Simulation summary

At the DD-PBE0 on HSE06 geometries level, a defect pair of a substitutional N impurity at the O site and an interstitial H atom (N_{O}–H_{i}) in alpha-aluminum(III) oxide (R-3c) (charge +1, spin 1/2, about C1 symmetry, nucleus: Al with 5 O at 1.78 to 1.99 Å and 1 N at 2.22 Å, 2.22 Å from the atom with the most spin) shows an aluminum-27 nuclear quadrupole coupling eQV_zz/h of 4.30 MHz and an atomic spin population (Voronoi partitioning) of 0.009 electrons.